Simulation summary

Within PET-OMAD-S (machine-learned potential), In2Ga5As7 (I-4m2) (remark: without LO-TO splitting) is found to have an ω_max(Γ) of 261 cm-1.
Ba8PdPtP2 (C2/m) was studied in DFT (r2SCAN), where its average bond length from Pt to its 6 closest atoms equals 3.164 Å and its average bond length from Pd to its 6 closest atoms equals 3.198 Å.
Within hybrid DFT (HSE06), NbCoNiAl (F-43m) (uniaxial strain ε = +1% along [111]) is found to have a calculated bandgap energy of 0.00 eV.
CaCuPtSi2 (I-4m2) (-1.2% biaxial strain in the (001) plane) was studied in hybrid DFT (HSE06), where its volume equals 16.6 Å^3/atom.
MgY2Ag (Fm-3m) was studied in PET-OMAD-S (machine-learned potential), where its polycrystalline longitudinal sound velocity equals 3.954 km/s, its v_t (polycrystal) equals 2.027 km/s and its θ_D from elastic constants equals 232.7 K.
Hg5AuCu2 (I4/mmm) was studied in MACE-MPA-0 (machine-learned potential), where its compression modulus equals 71 GPa.
Ge3H12GaN (R3m) was studied in vdW-DF2, where its frequency of the lowest Γ-point optical mode (negative values denote imaginary frequencies) equals -51.52 cm-1.
Experiment gives unstrained Mn4N (Pm-3m) a density of 6.789 g/cm³ (X-ray density). Within DFT (r2SCAN), antiperovskite Mn4N (uniaxial strain ε = +0.5% along [001]) is found to have a ρ of 6.130 g/cm3, an avg. NN distance r_NN of 2.156 Å, a min. Mn–1NN distance of 1.988 Å, a longest center-to-vertex distance in the Mn coordination polyhedron of 2.822 Å and an average transverse strain of -0.176 %.
Sc2O2Se (P-3m1) was studied in hybrid DFT (HSE06), where its calculated bandgap energy equals 2.17 eV.
RuPb2 (I4/mcm) (P = 6 GPa) was studied in hybrid DFT (HSE06), where its calculated bandgap energy equals 0.00 eV.
Within hybrid DFT (HSE06), Ir2PdSi2 (P4/mbm) is found to have a volume of 13.6 Å^3/atom.
LiKSO4 (I-4) was studied in MS-B86bl, where its formation energy equals -1.83 eV/atom.
Al3PAs2 (Pmm2) was studied in PET-OMat-S+D3(BJ) (machine-learned potential), where its formation energy equals -0.46 eV/atom.
Within WC, CeSH (P6_3/mmc) is found to have a DOS within ~0.2 eV of E_F of 1.966 states/eV per atom, a spin polarisation of the electronic states near the Fermi level of 86.92 % and a maximum local spin moment of 0.832 μ_B.
Within HISS, Hf2SnS2Se4 (P3m1) (+3% (0001) biaxial strain) is found to have a calculated bandgap energy of 1.56 eV.
Ba4ZnCuO6 (C2/m) was studied in DFT-PBEsol, where its formation energy equals -2.11 eV/atom.